First-principles data

compound & system & theory & remark & mean size of the quadrupole coupling C_Q of ⁷¹Ga (over all) [MHz] & mean size of the quadrupole coupling C_Q of ⁷¹Ga (over the 17 bonded to 4 O) [MHz] & mean size of the quadrupole coupling C_Q of ⁷¹Ga (over the 5 bonded to 5 O) [MHz] \\
\hline
glassy InGaZnO$_{4}$ & 24 Ga atoms, quenched sample no. 4, free of defects & r2SCAN with semicore states & such values missed their lab check; a learned potential made the glass & 17.4 & 19.1 & 14.5 \\